Computed values

| Compound | Symmetry | Functional | Remark | Heat of formation [eV/atom] |
|---|---|---|---|---|
| BaCa2I4Br2 | No. 5 | LDA | doubtful: it includes the strain energy of another functional's geometry | -2.11 |
| β-Bi2Ti4O11 | - | GGA-PBEsol | - | -2.60 |
| Y4HfZrN6 | C2/m | HSE | - | -1.84 |
| Co4Ni2AlIn5 | I4/mmm | BEEF-vdW | - | 0.00 |